First-principles data

At the DFT-HSE06 level, trigonal Ag2GaAlO4 (P-3m1, #164) shows a theoretical lowest direct bandgap of 3.79 eV.
At the DFT-HSE06 level, orthorhombic NaLiTe (Pnma, #62) shows a theoretical lowest direct bandgap of 3.13 eV and a theoretical band-gap energy (incl. SOC) of 2.89 eV.
According to DFT-HSE06, orthorhombic BaTeS3 (Pnma, #62) has a theoretical lowest direct bandgap of 2.91 eV.
At the DFT-HSE06 level, orthorhombic Ca3AlSb3 (Pnma, #62) shows a theoretical lowest direct bandgap of 0.76 eV and a theoretical band-gap energy (incl. SOC) of 0.56 eV. In experiments on it, the band gap is 0.65 eV.
According to DFT-HSE06, Ca2Zr3O8 (C2/m) has a theoretical lowest direct bandgap of 5.51 eV and a theoretical band-gap energy (incl. SOC) of 5.40 eV.
At the DFT-HSE06 level, tetragonal Ag2GaAlS4 (I-4, #82) shows a theoretical lowest direct bandgap of 2.74 eV.
According to DFT-HSE06, orthorhombic KGd2CuS4 (Cmcm, #63) has a theoretical lowest direct bandgap of 2.05 eV.
According to DFT-HSE06, Ag2CdGeTe4 (I-4) has a theoretical lowest direct bandgap of 0.79 eV.
At the DFT-HSE06 level, tetragonal Ca3Fe2Zr2SiO12 (I41/acd, #142) shows a theoretical lowest direct bandgap of 4.37 eV.
At the DFT-HSE06 level, rock-salt potassium chloride (Fm-3m, #225) shows a theoretical lowest direct bandgap of 6.60 eV. Experiment gives KCl (Fm-3m) a band gap of 8.7 eV (single crystal, direct).
At the DFT-HSE06 level, tetragonal Zn4BeS5 (I-4m2, #119) shows a theoretical lowest direct bandgap of 3.67 eV, a density of 3.81 g cm⁻³ and a formation energy ΔEcp relative to the most competing phases of 27 meV per atom.
According to DFT-HSE06, orthorhombic CsGeB3O7 (Pna21, #33) has a theoretical lowest direct bandgap of 6.72 eV and a theoretical band-gap energy (incl. SOC) of 6.72 eV. Experiment gives it a band gap of 5.76 eV.
According to DFT-HSE06, thorutite (thorium titanate) has a theoretical lowest direct bandgap of 4.95 eV.
According to DFT-HSE06, BaSr2Sn3O9 (C2) has a theoretical lowest direct bandgap of 3.33 eV.
At the HSE06+D3 level, orthorhombic antimony selenobromide (SbSeBr) (Pnma, #62) shows a theoretical lowest direct bandgap of 2.13 eV, a density of 5.73 g cm⁻³ and a formation energy ΔEcp relative to the most competing phases of -28 meV per atom. When it is measured, the density is 5.57 g/cm³ (298 K, X-ray).
At the r²SCANh level, scheelite-type europium(II) molybdate shows a theoretical lowest direct bandgap of 0.68 eV, a theoretical band-gap energy (incl. SOC) of 0.62 eV, a density of 6.10 g cm⁻³ and a formation energy ΔEcp relative to the most competing phases of -93 meV per atom.
At the DFT-HSE06 level, rhombohedral Bi4Te5S (R-3m, #166) shows a theoretical lowest direct bandgap of 0.70 eV.
At the DFT-r2SCAN level, tetragonal thorium nitride chloride (ThNCl) (P4/nmm, #129) shows a theoretical lowest direct bandgap of 3.17 eV.
At the DFT-HSE06 level, rhombohedral Sr3Ga2O6 (R-3c, #167) shows a theoretical lowest direct bandgap of 4.57 eV, a density of 4.65 g cm⁻³ and a formation energy ΔEcp relative to the most competing phases of 20 meV per atom.
At the DFT-HSE06 level, rhombohedral CdGa4Sb4Se (R3m, #160) shows a theoretical lowest direct bandgap of 0.71 eV and a theoretical band-gap energy (incl. SOC) of 0.47 eV.
At the DFT-HSE06 level, CuBe2GaS4 (I-4) shows a theoretical lowest direct bandgap of 3.38 eV.
At the DFT-HSE06 level, orthorhombic Pb3SiO8 (Immm, #71) shows a theoretical lowest direct bandgap of 0.72 eV.
At the HSE06+D3 level, trigonal gallium(III) sulfide (Ga2S3) (P-3m1, #164) shows a theoretical lowest direct bandgap of 1.51 eV, a density of 4.25 g cm⁻³ and a formation energy ΔEcp relative to the most competing phases of 129 meV per atom. In the lab, Ga2S3 (Cc) shows a band gap of 2.8 eV. In the lab, Ga2S3 (monoclinic, wurtzite superstructure, Cc) shows a density of 3.77 g/cm³.
According to DFT-HSE06, rhombohedral AlGeTe3 (R-3, #148) has a theoretical lowest direct bandgap of 1.79 eV.
At the DFT-HSE06 level, HfGeTe3 (Pnma) shows a theoretical lowest direct bandgap of 0.55 eV.
At the DFT-HSE06 level, rhombohedral Bi6WO12 (R-3, #148) shows a theoretical lowest direct bandgap of 3.61 eV.
At the DFT-HSE06 level, Hg3HfSe2Cl6 (P21/c) shows a theoretical lowest direct bandgap of 4.01 eV.
According to DFT-HSE06, In6WO12 (R-3) has a theoretical lowest direct bandgap of 3.76 eV and a theoretical band-gap energy (incl. SOC) of 3.75 eV.
At the DFT-HSE06 level, tetragonal HgZnSn2As4 (I-4, #82) shows a theoretical lowest direct bandgap of 0.09 eV.
At the HSEsol level, Mg4Mo2O9 (C2/c) shows a theoretical lowest direct bandgap of 1.81 eV, a theoretical band-gap energy (incl. SOC) of 1.74 eV, a density of 4.62 g cm⁻³ and a formation energy ΔEcp relative to the most competing phases of 51 meV per atom.
According to DFT-HSE06, orthorhombic CdBeSe2 (Pna21, #33) has a theoretical lowest direct bandgap of 2.82 eV.
According to DFT-r2SCAN, tetragonal BeSiP2 (I-42d, #122) has a theoretical lowest direct bandgap of 1.48 eV.